DFT (r2SCAN) run on monoclinic HfMo₂O₅ (C2/c) (remark: the magnetic order is undecided) finished: max. atomic moment = 0.75 Bohr magnetons, saturation magnetisation μ_0M_s = 0.00 T, abs(P(E_F)) = 0.00 %
r2SCAN+rVV10 run on orthorhombic ordered In₀.₅Al₀.₅N (Pna2₁), no spin finished: mean atomic volume = 12.7 A^3/atom
r2SCAN+U+rVV10 run on rhombohedral Fe₃(PO₄)(OH)₆·3H₂O (R3m) finished: net magnetization μ₀M with unconstrained spin directions = 0.00 T, resultant moment per magnetic site with spin orientations relaxed = 0.00 Bohr magnetons
r2SCAN+U+rVV10 run on monoclinic Bi₂FePdO₆ (P2₁/c) finished: max. atomic moment = 3.89 Bohr magnetons, saturation magnetisation μ_0M_s = 0.00 T, abs(P(E_F)) = 0.00 %, ferromagnetic stabilization energy relative to the lowest competing magnetic order = -95 meV per magnetic atom